When gaseous [Ba(OMe)2]2 is calculated with PBE0-D3(BJ), the shortest center-to-ligand Ba-O distance is 2.293 angstrom, the longest Ba–O distance from central atom to ligand is 2.785 angstrom, the intrinsic atomic orbital charge on the central Ba is 1.92 e, the net Bader charge on the Ba center is 1.63 e and the M···M distance (M = central atom) is 3.514 angstrom.
We ran DFT (r2SCAN) on BaTiO3 in #99 (tetragonal perovskite structure, in shear on (010) along [100], other stresses relaxed) (remark: in r2SCAN the structure is unstable, or nearly so, even before it's strained) and found that its d_min(Ba–O) at peak stress (neighbor pairs of the unstrained lattice) is 2.57 angstrom, its max. Ba-O interatomic distance at max. stress (zero-strain neighbor list) is 3.17 angstrom, its d_min(Ti–O) at peak stress (neighbor pairs of the unstrained lattice) is 1.77 angstrom and its max. Ti-O interatomic distance at max. stress (zero-strain neighbor list) is 2.14 angstrom.